Ni3RhSi4 in Pm; r2SCAN; energy of formation -0.56 eV/atom
Zr3Ti2Mn3 in P6/mmm; r2SCAN; volume 17.8 Å³/atom